Simulation summary

optB88-vdW//r2SCAN+rVV10 gives tricarbonyl(trimethylenemethane)ruthenium adsorbed on a full inhibitor layer of hexafluoroacetylacetone (enol) (bound by Hhfac + NH2* → C5HO2F6* + NH3; 1.7 per nm²), less one molecule per cell, on amorphous Si<sub>3</sub>N<sub>4</sub> film surface with NH<sub>2</sub> and NH site densities of 4.3 and 4.3 nm⁻², respectively (A = 1.16 nm² per cell) (remark: not checked against measurements; one patch of a glass that a learned potential made; the slab has a lower form) a molecular adsorption energy (negative if bound) of -0.94 eV.